| Compound | Space group | Method | Formation energy from the elements [eV atom⁻¹] | experiment |
|---|---|---|---|---|
| CsRbRhCl4Br2 | I-4m2 | PET-OMat-S (machine-learned potential) | -1.32 | - |
| La2Cu3Al4Ge | P-4m2 | DFT (PBEsol) | -0.45 | - |
| Sr2RhAl | R3m | DFT (PBEsol) | -0.41 | - |
| B2 HfIr | Pm-3m | DFT (LDA) | -0.88 | HfIr (phase not stated): formation enthalpy = -196.1 kJ/mol (crystal structure not reported) |
| ZrNi2Si | P63/mmc | RPA@r2SCAN | -0.69 | - |
| Sr4AuAg3 | Pmm2 | hybrid DFT (HSE06) | -0.39 | - |
| BeCu2TiSe4 | I-42m | PET-OMAD-S (machine-learned potential) | -0.57 | - |
| In8Pb2AsP3 | Pm | r2SCAN+rVV10 | -0.12 | - |
| Ni2Pd2GeSi | P4/mmm | DFT (PBEsol) | -0.42 | - |
| Sn2Ge2SeTe3 | I4/mmm | DFT (r2SCAN) | -0.12 | - |
| Fe3Co4Si | P4/mmm | DFT (PBEsol) | -0.21 | - |
| Ti2WAl2 | P4/mbm | PET-MAD-S 1.6 (machine-learned potential) | -0.18 | - |